compound & symmetry & system & theory & remark & result \\
\hline
MgO & Fm3̄m, cubic & H at an interstitial site, in its lowest form at each charge & DD-r2SCAN & not checked against measurements & Ω_rel for q = -1 with EF at the valence-band maximum 11.0 Å3; relaxation volume of the defect with charge -1, electron chemical potential at the CBM 0.6 Å3; change in formation energy per unit tensile biaxial strain in the (001) plane for charge state -1 with the Fermi level at the valence band maximum -173 meV/%; dE_f/dε (uniaxial stress ∥ [110], tensile ε > 0, q = -1, EF = E_VBM) -81 meV/% \\
B20 CoSi & P2₁3, cubic & B-for-Si substitution & DFT-PBEsol & not checked against measurements & relaxation volume ΔV_rel -4.9 Å3; site-projected magnetic moment at the solute, μ_solute 0.0 μB; change in total magnetic moment due to the defect 0.0 μB; biaxial strain coefficient of the formation energy, (001) plane, tensile strain positive 89 meV/%; dE_f/dε (uniaxial stress ∥ [100], tensile ε > 0) 32 meV/% \\